DFT results

| compound | symmetry | system | theory | remark | result |
|---|---|---|---|---|---|
| HfSSe | - | ultrathin sheet, ε_xx = +3.2%, other strain components zero, x ∥ shortest lattice vector | PBE | - | lowest optical phonon at the zone centre (negative if imaginary) 98.94 cm⁻¹ |
| rock-salt SnP | Fm-3m | +4.5% uniaxial strain along [001] | PBE | - | volume 22.4 Å³ per atom |
| ScAlO₃ | R3c | - | RPBE | - | lowest optical phonon at the zone centre (negative if imaginary) 220.4 cm⁻¹ |
| GeSnS2Se2 | - | sheet, +2.4% uniaxial strain along a shortest lattice vector | LDA | - | ionization potential 6.35 eV |
| BaPd2Sb2 | P4/mmm | - | r2SCAN | - | volume 25.9 Å³ per atom |
| Ac₂ZnSn | Fm-3m | - | r2SCAN | - | lattice constant a 8.034 Å; density 8.175 g/cm³; mean distance to the nearest neighbour 3.479 Å |
| KO3Cl | Pnma | +2.25% shear strain between [001] and [100] | r2SCAN | - | energy relative to the unstrained cell 0.204 meV/atom; shear stress 0.175 GPa |
| MnFeCo₂ | P4mm | +1% uniaxial strain parallel to [100] | PBEsol | doubtful | volume 10.3 Å³ per atom |